{"compound": "GaNiMn2C", "space_group": "P4/mmm", "method": "r²SCAN", "magnetic moment [μB/atom]": 0.0}